First-principles data

According to hybrid DFT (HSE06), K2SSeSn (P21/m) has a calculated least direct gap of 2.01 eV, a calculated band gap with spin-orbit coupling of 1.86 eV and a calculated least direct gap with spin-orbit coupling of 1.99 eV.

According to DFT (r2SCAN), Au4CaGa4 (P42/nmc) has an absorption of a small sphere in water (400 to 700 nm) of 15 μm²/μm³ and an absorption of a small sphere in water (700 to 1350 nm) of 3.5 μm²/μm³.